DFT results

| compound | symmetry | functional | shear modulus of elasticity [GPa] | Young's modulus E [GPa] | Poisson's ratio (μ) | density ρ [g/cc] | B [GPa] | universal anisotropic index |
|---|---|---|---|---|---|---|---|---|
| Ag6 Al1 Sb1 | #123 | DFT (r2SCAN) | 26.8 | 73.6 | 0.37 | 9.17 | 95.8 | 0.50 |
| Au1 In2 La1 | #139 | DFT (r2SCAN) | 22.4 | 59.9 | 0.34 | 9.18 | 62.7 | 0.02 |
| Al3 Hf3 Ni1 Pd2 | #189 | DFT (r2SCAN) | 77.9 | 200 | 0.29 | 9.82 | 156 | 0.55 |
| filled skutterudite ThPt4Ge12 | - | DFT (r2SCAN) | 32.8 | 90.4 | 0.38 | 9.74 | 125 | 0.60 |
| Ca3MgIn4 | P4/mmm | DFT (r2SCAN) | 21.2 | 54.1 | 0.27 | 4.69 | 39.8 | 2.3 |
| Ir5 Ru1 Y6 | #71 | DFT (r2SCAN) | 50.0 | 134 | 0.34 | 11.1 | 137 | 0.26 |
| Ga6 Ir4 La1 | #187 | DFT (r2SCAN) | 46.6 | 128 | 0.37 | 11.9 | 162 | 0.04 |
| kaliochalcite (KCu2H3S2O10) | - | DFT (r2SCAN) | 31.6 | 79.5 | 0.26 | 3.44 | 51.9 | 0.77 |